Calculated properties

* ZrNb2Te6 (C2/m, No. 12): r²SCAN+rVV10 bulk modulus K 32 GPa
* AuZnIn4 (P4/mmm, No. 123): DFT (r2SCAN) bulk modulus K 58 GPa
* DyPt4In (F-43m, No. 216): DFT (r2SCAN) bulk modulus K 181 GPa
* ZrNi4Ag (F-43m): DFT (r2SCAN) bulk modulus K 189 GPa
* TiMnRh4Zn2 (P4/mmm): DFT (r2SCAN) bulk modulus K 198 GPa
* CeOs2 (Fd-3m, No. 227): DFT (r2SCAN) bulk modulus K 220 GPa
* SrPd4Al8 (I4/mmm): DFT (r2SCAN) bulk modulus K 119 GPa
* Mn5Sn (Cmmm, No. 65): DFT (r2SCAN) bulk modulus K 77 GPa
* Au4In2BiSb (I4/mmm): DFT (r2SCAN) bulk modulus K 77 GPa
* Mn2IrGa (P4/mmm, No. 123): DFT (r2SCAN) bulk modulus K 156 GPa
* La3Ga5O12 (Ia-3d, No. 230): DFT (r2SCAN) bulk modulus K 161 GPa
* BaYPd8B2 (P6/mmm, No. 191): DFT (r2SCAN) bulk modulus K 130 GPa
* La3Pd4Ge2 (C2/m, No. 12): DFT (r2SCAN) bulk modulus K 89 GPa
* Pd3Te4 (Fd-3m): r²SCAN+rVV10 bulk modulus K 86 GPa
* PdAuZn (I4mm, No. 107): DFT (r2SCAN) bulk modulus K 153 GPa
* Nb3Si2 (P4/mbm, No. 127): DFT (r2SCAN) bulk modulus K 203 GPa
* BaPtO3 (C2/m, No. 12): DFT (r2SCAN) bulk modulus K 84 GPa
* ordered W0.5Mo0.5NiP2 (P-6m2, No. 187): DFT (r2SCAN) bulk modulus K 203 GPa
* MgAg9Zn2 (P4/mmm, No. 123): DFT (r2SCAN) bulk modulus K 98 GPa
* LuMnO3 (P63cm): r²SCAN+U bulk modulus K 175 GPa
* YbCuAl2 (R-3m): DFT (r2SCAN) bulk modulus K 84 GPa
* C12H17ClN2OS (P-1, No. 2): r²SCAN+rVV10 bulk modulus K 12 GPa
* TiV2Sn (P42/mmc, No. 131): DFT (r2SCAN) bulk modulus K 114 GPa
* Ca3Gd4O9 (R3, No. 146): DFT (r2SCAN) bulk modulus K 118 GPa
* CuZn7 (P-6m2, No. 187): DFT (r2SCAN) bulk modulus K 106 GPa
* ZrIrIn (P-62m, No. 189): DFT (r2SCAN) bulk modulus K 161 GPa
* Sc3Ga3Al2 (Cmcm): DFT (r2SCAN) bulk modulus K 89 GPa
* YSc6Zr (P-6m2): DFT (r2SCAN) bulk modulus K 58 GPa
* CuS2O7 (P-1, No. 2): DFT (r2SCAN) bulk modulus K 38 GPa
* CaLa2Te3 (P-3m1, No. 164): r²SCAN+rVV10 bulk modulus K 52 GPa
* corundum-type Lu2S3: DFT (r2SCAN) bulk modulus K 82 GPa
* Ho3Au3Sb4 (I-43d, No. 220): DFT (r2SCAN) bulk modulus K 89 GPa